First-principles data

Compound  Space group  Functional  Hole mass (at 3° from the normal to the bc plane) [m_e]  Hole mass (along b) [m_e]  Hole mass (at 3° from c) [m_e]
Rb5SiO4(OH)  C2/m  DFT-r2SCAN  9.2  30  31